TASK on r2SCAN geometries gives 3C-SiC (space group F-43m) doped with 1.8×10²¹ cm⁻³ B occupying 3.7% of the Si sites (regularly spaced neutral dopants, constrained to the pristine r2SCAN cell, no SO coupling) (remark: the same calculation in HSE06 missed its lab check) a computed doping-induced band gap change between the host-like band edges of -0.038 eV.
LAK on r2SCAN geometries gives crystalline InGaZnO4 (R3m) containing 7.7×10²⁰ cm⁻³ of substitutional Ca on 6.25% of the Zn positions (Ga and Zn ordered into separate layers, periodic impurities in the neutral charge state, lattice vectors from r2SCAN before doping, SOC off) (remark: the same calculation in HSE06 missed its lab check) a computed doping-induced band gap change between the host-like band edges of 0.083 eV.
r²SCAN predicts that 3C-SiC (space group F-43m) with 1.56% of the C atoms replaced by Ga (7.6×10²⁰ cm⁻³) (regularly spaced neutral dopants, constrained to the pristine r2SCAN cell, no SO coupling) (remark: not checked against measurements) has a computed doping-induced band gap change between the host-like band edges of 0.133 eV.
LAK on r2SCAN geometries gives heavily As-doped Si3Ge (P-4m2) with 0.694% substitution on the Si sublattice (2.5×10²⁰ cm⁻³) (ordered alloy, periodic array of neutral dopants, site beside 2 Si and 2 Ge, at the undoped r2SCAN lattice, site symmetry mm2, no spin-orbit coupling) (remark: the same calculation in HSE06 missed its lab check; another form is close in energy, and other methods may prefer it) a computed doping-induced band gap change between the host-like band edges of -0.008 eV.
LAK on r2SCAN+rVV10 geometries predicts that 2H-WSe2 (P63/mmc) substitutionally doped with tantalum to 6.7×10²⁰ cm⁻³ (4.17% of the tungsten sites) (non-SOC calculation, bulk layered phase, ordered array of charge-neutral dopants, undoped lattice constants from r2SCAN+rVV10) (remark: the same calculation in HSE06 missed its lab check) has a computed doping-induced band gap change between the host-like band edges of -0.041 eV.
LAK on r2SCAN geometries predicts that 3C-SiC (F-43m) with Ga on 6.25% of the Si sites (3.0×10²¹ cm⁻³) (periodic array of neutral dopants, at the undoped r2SCAN lattice, no spin-orbit coupling) (remark: the same calculation in HSE06 missed its lab check) has a computed doping-induced band gap change between the host-like band edges of -0.018 eV.
TASK on r2SCAN geometries gives heavily Si-doped GaN (P6₃mc) at a doping level of 6.1×10²⁰ cm⁻³ (1.39% of N replaced) (regularly spaced neutral dopants, constrained to the pristine r2SCAN cell, no SO coupling) (remark: not checked against measurements) a computed doping-induced band gap change between the host-like band edges of 0.129 eV.
LAK on r2SCAN geometries gives 4H-SiC (space group P6₃mc) in which Sb replaces 2.78% of the Si atoms (1.3×10²¹ cm⁻³) (uncharged dopants in a regular array, each on a quasi-cubic site next to 4 carbon atoms, r2SCAN lattice as before doping, 3m symmetry at the dopant, SOC ignored) (remark: the same calculation in HSE06 missed its lab check; another form is close in energy, and other methods may prefer it) a computed doping-induced band gap change between the host-like band edges of -0.083 eV.
r²SCAN gives Bi-doped InP (F-43m, 6.25% of P sites substituted, 1.2×10²¹ cm⁻³) (periodic impurity array (q = 0), undoped r2SCAN+rVV10 latt. params., w/o SOC) (remark: the same calculation in HSE06 missed its lab check) a computed doping-induced band gap change between the host-like band edges of -0.165 eV.
TASK on r2SCAN geometries predicts that GaAs:Sn (F-43m, N_Sn = 6.9×10²⁰ cm⁻³, 3.12% of Ga sites) (regularly spaced neutral dopants, constrained to the pristine r2SCAN cell, no SO coupling) (remark: the same calculation in HSE06 missed its lab check) has a computed doping-induced band gap change between the host-like band edges of -0.082 eV.
HSE06 on r2SCAN geometries gives SiGe:Sb (F-43m, N_Sb = 3.7×10²⁰ cm⁻³, 1.56% of Ge sites) (chemically ordered alloy, periodic neutral impurities, r2SCAN lattice of the undoped host, spin-orbit coupling neglected) (remark: this method missed its lab check) a computed doping-induced band gap change between the host-like band edges of -0.021 eV.
r²SCAN gives Zn-site-doped ZnO (P63mc, [Ge]/([Ge]+[Zn]) = 2.78%, N_Ge = 1.2×10²¹ cm⁻³) (regularly spaced neutral dopants, constrained to the pristine r2SCAN cell, no SO coupling) (remark: the same calculation in HSE06 missed its lab check) a computed doping-induced band gap change between the host-like band edges of -0.189 eV.
TASK on r2SCAN geometries gives crystalline silicon (Fd-3m) doped to 1.5×10²¹ cm⁻³ with substitutional tellurium (3.12 atomic percent) (regularly spaced neutral dopants, constrained to the pristine r2SCAN cell, no SO coupling) (remark: the same calculation in HSE06 missed its lab check) a computed doping-induced band gap change between the host-like band edges of -0.208 eV.
r²SCAN gives SnO2 (P42/mnm) with a substitutional tantalum concentration of 1.1×10²¹ cm⁻³ (4.17% of the tin positions) (regularly spaced neutral dopants, constrained to the pristine r2SCAN cell, no SO coupling) (remark: the same calculation in HSE06 missed its lab check) a computed doping-induced band gap change between the host-like band edges of 0.119 eV.
LAK on r2SCAN geometries predicts that β-phase Ga2O3 (C2/m) at a doping level of 1.6×10²¹ cm⁻³ (Sc substituting for 4.17% of the Ga atoms) (charge-neutral periodic doping, site bonded to 6 oxygen atoms, cell fixed to the undoped r2SCAN lattice, dopant site symmetry m, no spin-orbit interaction) (remark: the same calculation in HSE06 missed its lab check) has a computed doping-induced band gap change between the host-like band edges of 0.159 eV.
r²SCAN gives bulk Ge (Fd-3m) containing B_Ge defects at a site fraction of 1.56% (6.8×10²⁰ cm⁻³) (periodic neutral impurities, r2SCAN lattice of the undoped host, spin-orbit coupling neglected, conduction band minimum taken at the L point) (remark: the same calculation in HSE06 missed its lab check; the band edge that is followed isn't the host's outermost in this method) a computed doping-induced band gap change between the host-like band edges of -0.027 eV.
r²SCAN predicts that N-site-doped GaN (P63mc, [S]/([S]+[N]) = 2.78%, N_S = 1.2×10²¹ cm⁻³) (regularly spaced neutral dopants, constrained to the pristine r2SCAN cell, no SO coupling) (remark: the same calculation in HSE06 missed its lab check) has a computed doping-induced band gap change between the host-like band edges of 0.025 eV.
LAK on r2SCAN geometries gives Zn-site-doped ZnO (P63mc, [Si]/([Si]+[Zn]) = 6.25%, N_Si = 2.6×10²¹ cm⁻³) (regularly spaced neutral dopants, constrained to the pristine r2SCAN cell, no SO coupling) (remark: the same calculation in HSE06 missed its lab check) a computed doping-induced band gap change between the host-like band edges of -0.293 eV.
TASK on r2SCAN geometries predicts that crystalline InGaZnO4 (R3m) containing 7.7×10²⁰ cm⁻³ of substitutional Ge on 6.25% of the Ga positions (Ga and Zn ordered into separate layers, periodic impurities in the neutral charge state, lattice vectors from r2SCAN before doping, SOC off) (remark: the same calculation in HSE06 missed its lab check) has a computed doping-induced band gap change between the host-like band edges of -0.086 eV.
HSE06 on r2SCAN geometries predicts that SiGe (F-43m) with Bi on 3.7% of the Si sites (8.7×10²⁰ cm⁻³) (ordered alloy, periodic array of neutral dopants, at the undoped r2SCAN lattice, no spin-orbit coupling) (remark: this method missed its lab check) has a computed doping-induced band gap change between the host-like band edges of -0.080 eV.
r²SCAN gives heavily Zr-doped ZnO (P6₃mc) at a doping level of 8.8×10²⁰ cm⁻³ (2.08% of Zn replaced) (regularly spaced neutral dopants, constrained to the pristine r2SCAN cell, no SO coupling) (remark: the same calculation in HSE06 missed its lab check) a computed doping-induced band gap change between the host-like band edges of -0.021 eV.
r²SCAN predicts that bulk Ge (Fd-3m) containing In_Ge defects at a site fraction of 1.85% (8.1×10²⁰ cm⁻³) (periodic neutral impurities, r2SCAN lattice of the undoped host, spin-orbit coupling neglected, conduction band minimum taken at the L point) (remark: the same calculation in HSE06 missed its lab check; the band edge that is followed isn't the host's outermost in this method) has a computed doping-induced band gap change between the host-like band edges of -0.104 eV.
HSE06 on r2SCAN geometries predicts that crystalline germanium (Fd-3m) doped to 1.4×10²¹ cm⁻³ with substitutional tin (3.12 atomic percent) (periodic neutral impurities, r2SCAN lattice of the undoped host, spin-orbit coupling neglected, conduction band minimum taken at the L point) (remark: this method missed its lab check; the band edge that is followed isn't the host's outermost in this method) has a computed doping-induced band gap change between the host-like band edges of 0.001 eV.
r²SCAN predicts that bulk Si (Fd-3m) containing In_Si defects at a site fraction of 1.85% (9.2×10²⁰ cm⁻³) (regularly spaced neutral dopants, constrained to the pristine r2SCAN cell, no SO coupling) (remark: the same calculation in HSE06 missed its lab check) has a computed doping-induced band gap change between the host-like band edges of -0.244 eV.